ordered CsBa0.75Sr0.25Bi (I-42m, #121) was studied in PBEsol, where its bulk modulus B0 equals 12 GPa.
copper gallium germanide (CuGaGe) (P4/nmm, #129) was studied in PBEsol, where its bulk modulus B0 equals 91 GPa.
Within PBEsol, MgRu2Al3 intermetallic (P4/mmm, #123) is found to have a bulk modulus B0 of 124 GPa.
scandium yttrium nitride (ScYN2) (P4/nmm, #129) was studied in LDA, where its bulk modulus B0 equals 196 GPa.
Within HSE06, ScNi4Ga (Cmmm) is found to have a bulk modulus B0 of 159 GPa.
Within MACE-MPA-0 (machine-learned potential), Pb4CdSe2Te3 (R3m, #160) is found to have a bulk modulus B0 of 41 GPa.
Within rVV10, ZrSnSe3Te (P3m1) is found to have a bulk modulus B0 of 31 GPa.
nickel gallium germanide (Ni4GaGe3) (Im-3m, #229) was studied in HSE06, where its bulk modulus B0 equals 157 GPa.